rev-vdW-DF2 run on Ru(dmbd)(CO)3 adsorbed on Ru(0001) precovered with 3.8 CO per nm², 1.59 nm² cell, dmbd: 2,3-dimethylbutadiene (remark: a ligand is bound by another atom than usual; an adsorbed state may be short-lived) finished: Ru–O bond distance in the adsorbate = 2.24 Å, d_max(C-O) within the adsorbate = 1.25 Å